CH3N(CH)CH3* + O* -> CH3N(C)CH3* + OH* on Ru (0001); RPBE//rev-vdW-DF2 (remark: not checked against measurements); energy change of the surface reaction, each species adsorbed on its own: -0.03 eV
CCHC* → CHC* + C* on O-precovered Rh(111) (13.9 O/nm²), surface cell area 1.01 nm²; optB88-vdW//rev-vdW-DF2 (remark: not checked against measurements; the surface itself rearranges; the layer rearranges into a higher form than its reference, and a lower one may exist; an adsorbed state may be short-lived; an adsorbed atom has sunk below the surface); energy change of the surface reaction, each species adsorbed on its own: 0.13 eV
the reaction HF* → F* + H* on Co/Si-terminated CoSi(100); optB88-vdW//rev-vdW-DF2 (remark: not checked against measurements); energy change of the surface reaction, each species adsorbed on its own: -1.14 eV
OH-terminated amorphous SiO2 (4.1 OH nm⁻²), reaction O-H* + Ge2H6 → O-GeH3* + GeH4, 1.45 nm² supercell; r2SCAN+rVV10 (remark: not checked against measurements; one patch of a glass that a learned potential made; the slab has a lower form); reaction energy from the separated reactants to the adsorbed products: -0.42 eV; ΔEr for non-interacting reactants going to non-interacting products: -0.10 eV; desorption energy of the gaseous by-product: 0.32 eV
H-terminated Si(001)-(2×1) with a single C atom as the dimer partner of the first atom, reaction H* + H* → H2(g) (recombinative desorption) at neighbouring atoms of two dimers in one row (Si-H and Si-H), 2.36 nm² surface cell; rev-vdW-DF2//r2SCAN+rVV10 (remark: not checked against measurements); reaction energy including product desorption: 2.31 eV; reaction energy to the adsorbed products, before desorption: 2.24 eV; desorption energy of the gaseous product: 0.07 eV
bond cleavage in MoBr2* yielding MoBr* and Br* on the Mo/N-terminated (001) facet of β-phase Mo2N; r2SCAN+rVV10//rev-vdW-DF2 (remark: this method puts whole depositions too far uphill); energy change of the surface reaction, each species adsorbed on its own: 0.17 eV
reaction Al(EtCp)* → Al* + (EtCp)* on Al/Ir-terminated IrAl(110); r2SCAN+rVV10//rev-vdW-DF2 (remark: this method puts whole depositions too far uphill); energy change of the surface reaction, each species adsorbed on its own: 0.56 eV
amorphous Al2O3 with 7.2 OH per nm², reaction O-H* + HfCpCl3 → O-HfCl3* + CpH (HfCpCl3 = trichloro(cyclopentadienyl)hafnium), 1.11 nm² cell; HSE06-D3(BJ)//r2SCAN+rVV10 (remark: not checked against measurements; one patch of a glass that a learned potential made; other bonds change too; the slab has a lower form); reaction energy from the separated reactants to the adsorbed products: -1.18 eV; ΔEr for non-interacting reactants going to non-interacting products: -0.71 eV; desorption energy of the gaseous by-product: 0.47 eV
OH-terminated amorphous Ta2O5 (4.7 OH nm⁻²), reaction [C4H9O3P]H* + Hf(NMe2)4 → [C4H9O3P]Hf(NMe2)3* + HNMe2 (Hf(NMe2)4 = tetrakis(dimethylamido)hafnium) at a full inhibitor layer of butylphosphonic acid (bound by BuPO3H2 + OH* → PC4H10O3* + H2O; 4.7 per nm²), 1.27 nm² supercell; r2SCAN+rVV10 (remark: not checked against measurements; one patch of a glass that a learned potential made; the separated products may be too high; the slab has a lower form); ΔEr for non-interacting reactants going to non-interacting products: 0.06 eV
bare Cu(111), reaction HfCp(NMe2)3 → C11H22HfN3* + H* (by C-H scission; HfCp(NMe2)3 = (cyclopentadienyl)tris(dimethylamido)hafnium) at a full inhibitor layer of methanethiol (bound by MeSH → CH3S* + ½ H2; 6.1 per nm²), less one molecule per cell,, 1.48 nm² cell; r2SCAN+rVV10 (remark: not checked against measurements; a product has no bond to the surface, and might desorb; the inhibitors move aside, over an unknown barrier); reaction energy from the separated reactants to the adsorbed products: -0.05 eV
the reaction AlH(N(CH3)3)* → Al(N(CH3)3)* + H* on Al-terminated RuAl(100); optB88-vdW//rev-vdW-DF2 (remark: this method puts whole depositions too far uphill); energy change of the surface reaction, each species adsorbed on its own: 0.43 eV
decomposition of surface-bound PF3 to surface-bound PF2 and fluorine adatom on Mo(110); optB88-vdW//rev-vdW-DF2 (remark: not checked against measurements); energy change of the surface reaction, each species adsorbed on its own: -1.04 eV
the reaction RhI2* → RhI* + I* on Al/Rh-terminated RhAl(110); optB88-vdW//rev-vdW-DF2 (remark: this method puts whole depositions too far uphill); energy change of the surface reaction, each species adsorbed on its own: 0.25 eV
Cu2O(100) with 5.6 bridging OH/nm² (model of native copper oxide), reaction O-H* + MoOF4 → O-MoF4(OH)*, 1.43 nm² supercell; rev-vdW-DF2//r2SCAN+rVV10 (remark: not checked against measurements); energy change from isolated reactants to adsorbed products, surface annealed: -1.15 eV
elementary step Ir(cyclo[C(CH2)CHCHCHCH])(CHD)* → Ir(CHD)* + cyclo[C(CH2)CHCHCHCH]* over Ir(211), chd: 1,3-cyclohexadiene; optB88-vdW//rev-vdW-DF2 (remark: this method puts whole depositions too far uphill; a pose with a barely broken bond is lower); energy change of the surface reaction, each species adsorbed on its own: -0.82 eV
CH2C(CH)O(ads) → CH2CO(ads) + CH(ads) on Ni(111); optB88-vdW//rev-vdW-DF2 (remark: not checked against measurements); energy change of the surface reaction, each species adsorbed on its own: -0.16 eV
CH2C(O)CHCO* + O* -> CHC(O)CHCO* + OH* on Co (0001); optB88-vdW//rev-vdW-DF2 (remark: not checked against measurements); energy change of the surface reaction, each species adsorbed on its own: 0.65 eV
decomposition of surface-bound CCHCHC to surface-bound CCHCC and hydrogen adatom on W(110); RPBE//rev-vdW-DF2 (remark: not checked against measurements); energy change of the surface reaction, each species adsorbed on its own: 0.05 eV
m-HfO2(-111) surface with mixed hydroxylation, 2.3 bridging and 2.3 terminal OH per nm², reaction O-HfBr3* + H2O → O-HfBr2(OH)* + HBr (co-reactant's ligand exchange; following O-H* + HfBr4 → O-HfBr3* + HBr; the grafted Hf is bonded to two O and one OH of the surface), 1.31 nm² surface cell; rev-vdW-DF2//r2SCAN+rVV10 (remark: not checked against measurements; other bonds change too); energy change on going from the separated reactants to the separated products: 0.17 eV; E_rxn with the gaseous product still adsorbed, relative to the separated reactants: -0.33 eV; desorption energy of the gaseous product: 0.50 eV
reaction Al(CH3)* + H* → Al* + CH4* on Al-terminated γ-TiAl(110); RPBE//rev-vdW-DF2 (remark: this method puts whole depositions too far uphill); energy change of the surface reaction, each species adsorbed on its own: 0.78 eV
splitting of surface-bound SiClOC(CH3)(CHC(CH3)(O)) into acac* and SiCl* on the Ni/Si-terminated (111) facet of NiSi, acac: acetylacetonate; rev-vdW-DF2 (remark: not checked against measurements); energy change of the surface reaction, each species adsorbed on its own: -0.52 eV
the reaction Al(dmap)(CH3)* → Al(CH3)* + dmap* on Al-terminated θ-CuAl2(001), dmap: 1-dimethylamino-2-propoxide; r2SCAN+rVV10//rev-vdW-DF2 (remark: this method puts whole depositions too far uphill); energy change of the surface reaction, each species adsorbed on its own: 0.01 eV
the reaction Al(N(CH3)2)2Br* → Al(N(CH3)2)2* + Br* on Al/Sc-terminated Al3Sc(111); optB88-vdW//rev-vdW-DF2 (remark: this method puts whole depositions too far uphill); energy change of the surface reaction, each species adsorbed on its own: 0.01 eV
the reaction Co(EtCp)* → Co* + (EtCp)* on Al/Co-terminated CoAl(110); optB88-vdW//rev-vdW-DF2 (remark: this method puts whole depositions too far uphill; the program warned about an electronic state); energy change of the surface reaction, each species adsorbed on its own: 0.80 eV
decomposition of chemisorbed or physisorbed Ni(CH2CHCH2) to surface-bound Ni(CH2CHCH) and H on Al/Ni-terminated NiAl(110); rev-vdW-DF2 (remark: this method puts whole depositions too far uphill); energy change of the surface reaction, each species adsorbed on its own: 0.55 eV
decomposition of chemisorbed or physisorbed Ti(NH3)F to surface-bound Ti(NH3) and F on N/Ti-terminated TiN(100); RPBE//rev-vdW-DF2 (remark: this method puts whole depositions too far uphill); energy change of the surface reaction, each species adsorbed on its own: 1.02 eV
the reaction SiH2Cl2* → SiHCl2* + H* on Si-terminated TiSi(210) (axes b < c < a); r2SCAN+rVV10//rev-vdW-DF2 (remark: not checked against measurements); energy change of the surface reaction, each species adsorbed on its own: -0.15 eV
Cl-terminated Si(001)-(2×1) except at the reaction site, reaction Ga(C2H5)3(g) → Ga(C2H5)2* + C2H5* (dissociative adsorption) at the two atoms of one dimer (bare Si and bare Si), 2.36 nm² surface cell; r2SCAN+rVV10 (remark: not checked against measurements); reaction energy relative to the separated reactants: -3.04 eV
the reaction CH2OH* → HCHO* + H* on Si-terminated NiSi2(111); RPBE//rev-vdW-DF2 (remark: not checked against measurements); energy change of the surface reaction, each species adsorbed on its own: -0.11 eV
H-terminated Si(001)-(2×1) under +1.5% in-plane strain, reaction Sn (second layer) + Si (top layer) → Sn (top layer) + Si (second layer) (direct exchange between the top two layers; the two bonded atoms swap places directly, with no adatom or vacancy to help), 2.44 nm² surface cell; HSE06-D3(BJ)//r2SCAN+rVV10 with a ωB97M-V cluster correction (remark: not checked against measurements); ΔE_rxn: 0.15 eV
dissociation of adsorbed COH into CO* and H* on Si-terminated CoSi2(111); r2SCAN+rVV10//rev-vdW-DF2 (remark: not checked against measurements); energy change of the surface reaction, each species adsorbed on its own: -1.51 eV
AlH(CH3)2Br* → AlH(CH3)Br* + CH3* on Al-terminated Al3Ta(110); rev-vdW-DF2 (remark: this method puts whole depositions too far uphill); energy change of the surface reaction, each species adsorbed on its own: -0.37 eV